When an O vacancy with added F near the interface of amorphous Al2O3 on amorphous In3GaZn2O8 (0.4 Å into the amorphous Al2O3 from interface 2) is calculated with hybrid DFT (HSE06) (remark: one site in one model; a nearby site is lower; a lower state of another sort isn't counted; includes a wider rearrangement of the stack; a lower structure may be missing; not checked against measurements), the binding energy (positive if bound) relative to interstitial F 4.8 Å into the amorphous Al2O3, Fermi level at the VBM of amorphous In3GaZn2O8 is 1.73 eV, the binding energy (positive if bound) relative to interstitial F 4.8 Å into the amorphous Al2O3, Fermi level at mid-gap of amorphous In3GaZn2O8 is 1.73 eV and the binding energy (positive if bound) relative to interstitial F 4.8 Å into the amorphous Al2O3, Fermi level at the CBM of amorphous In3GaZn2O8 is 1.73 eV.